Simulation summary

With DFT-r2SCAN, we obtain for the (110) facet of LaY2Cu in P4/mmm, No. 123 (4.9 Å film) an E_vac − EF of 2.97 eV.
Calculations on a (100) film of MgAg2Cu (about 10 Å thick ({110} on the underlying tetragonal axes), with Cd for the outermost Ag) with DFT-HSE06 yield an E_vac − EF of 3.94 eV.